{"formula": "ordered Sn0.125Ge0.25Si0.625", "sg": "P-42m, No. 111", "case": "neutral point defect Sn_{i}, supercell size: 32 atoms, reference: pure elements", "xc": "r2SCAN", "remark": "doubtful: a label or description may not fit the structure that was computed", "formation energy [eV]": 4.45}